DFT results

PET-OMat-S (machine-learned potential) run on CdHg2STe3Zn in Amm2, No. 38, biaxial ε∥ = -0.8%, (001) plane finished: lowest q = 0 optical phonon frequency ν_opt (minus sign if imaginary) = 18.46 cm^-1
HSE06 hybrid DFT run on LaAlTe2 in Pm, -3.6% uniaxial strain along [001], other dimensions held finished: lowest q = 0 optical phonon frequency ν_opt (minus sign if imaginary) = 78.36 cm^-1
r2SCAN meta-GGA run on CaLa2O6Ti in R-3, No. 148 finished: lowest q = 0 optical phonon frequency ν_opt (minus sign if imaginary) = 51.33 cm^-1
HSE06 hybrid DFT run on Au2Nb3 in I4/mmm, No. 139, +2.4% biaxial strain parallel to (001), zero out-of-plane strain finished: lowest q = 0 optical phonon frequency ν_opt (minus sign if imaginary) = 85.80 cm^-1
HSEsol run on Ag2PS3 in Imm2 finished: lowest q = 0 optical phonon frequency ν_opt (minus sign if imaginary) = 46.33 cm^-1
HSE06 hybrid DFT run on CoFeRhSi in F-43m, No. 216, +2% [001] uniaxial strain, lateral dimensions fixed finished: lowest q = 0 optical phonon frequency ν_opt (minus sign if imaginary) = 202.1 cm^-1
r2SCAN meta-GGA run on LuMo5 in P4/mmm, No. 123, +1% strain applied along the [100] axis (remark: doubtful) finished: lowest q = 0 optical phonon frequency ν_opt (minus sign if imaginary) = 63.70 cm^-1
PET-OMAD-S (machine-learned potential) run on SrYAl4 in F-43m, -0.5% biaxial strain in the (110) plane finished: lowest q = 0 optical phonon frequency ν_opt (minus sign if imaginary) = 131.1 cm^-1
HSE03 run on BaK2O4Pt in I-4m2, No. 119 finished: lowest q = 0 optical phonon frequency ν_opt (minus sign if imaginary) = 60.14 cm^-1
r2SCAN meta-GGA run on MgNiSi in P4/nmm, No. 129 finished: lowest q = 0 optical phonon frequency ν_opt (minus sign if imaginary) = 168.2 cm^-1
r2SCAN meta-GGA run on scheelite-type zirconium germanate, biaxial ε∥ = +0.75%, (001) plane finished: lowest q = 0 optical phonon frequency ν_opt (minus sign if imaginary) = 169.9 cm^-1
DFT (PBEsol) run on Al2CuTi in Fm-3m, No. 225 finished: lowest q = 0 optical phonon frequency ν_opt (minus sign if imaginary) = 158.5 cm^-1
r2SCAN+rVV10 run on GeS6TiZr in P3m1, No. 156 finished: lowest q = 0 optical phonon frequency ν_opt (minus sign if imaginary) = 27.05 cm^-1
MACE-MPA-0 (machine-learned potential) run on AlTi5 in P-6m2, at 10 GPa finished: lowest q = 0 optical phonon frequency ν_opt (minus sign if imaginary) = 69.55 cm^-1
PET-OMAD-S (machine-learned potential) run on BaPdZn2 in R-3m, No. 166, +3.6% biaxial strain parallel to (0001), zero out-of-plane strain finished: lowest q = 0 optical phonon frequency ν_opt (minus sign if imaginary) = 53.15 cm^-1
r2SCAN meta-GGA run on Fe2Ni2In in R-3m finished: lowest q = 0 optical phonon frequency ν_opt (minus sign if imaginary) = 142.1 cm^-1
SevenNet-l3i5 (machine-learned potential) run on In2SSc2 in R-3m, No. 166 finished: lowest q = 0 optical phonon frequency ν_opt (minus sign if imaginary) = 35.11 cm^-1
DFT (PBEsol) run on HfTi2SiC4 in P3m1, -0.8% biaxial strain in the (0001) plane finished: lowest q = 0 optical phonon frequency ν_opt (minus sign if imaginary) = 67.20 cm^-1
r2SCAN meta-GGA run on AuF6MgNa in P312, No. 149 (remark: doubtful: two programs disagree under PBEsol) finished: lowest q = 0 optical phonon frequency ν_opt (minus sign if imaginary) = -272.2 cm^-1
DFT-LDA run on RbAlPH in P63mc, +3% biaxial strain in the (0001) plane, other dimensions held finished: lowest q = 0 optical phonon frequency ν_opt (minus sign if imaginary) = 62.32 cm^-1
r2SCAN meta-GGA run on barium gallate (BaGa2O4) in P2_1, No. 4, lattice fixed to that of SrGa2O4 finished: lowest q = 0 optical phonon frequency ν_opt (minus sign if imaginary) = 59.23 cm^-1, ⟨ε∞⟩ = 3.312, static refractive index n(0) averaged over directions = 1.820
DFT (PBEsol) run on AuLa2Si3 in P-6m2, No. 187 finished: lowest q = 0 optical phonon frequency ν_opt (minus sign if imaginary) = 83.84 cm^-1, ρab (phonon-limited, 300 K) = 35.69 μΩ cm, phonon-limited resistivity along the c axis at 300 K = 193.9 μΩ cm, electron mean free path at 300 K = 3.754 nm
DFT (PBEsol) run on OS3Zn4 in Pmn2_1, No. 31 finished: lowest q = 0 optical phonon frequency ν_opt (minus sign if imaginary) = 71.37 cm^-1, ⟨ε∞⟩ = 5.955, static refractive index n(0) averaged over directions = 2.440
r2SCAN meta-GGA run on BiCu2LaO2Te2 in P4mm, No. 99 finished: lowest q = 0 optical phonon frequency ν_opt (minus sign if imaginary) = 11.45 cm^-1